Computed values

Crystal  Symmetry  Method  Formation energy [eV/atom]
Rb2W3Mo3S6  P-6  r2SCAN+rVV10  -0.84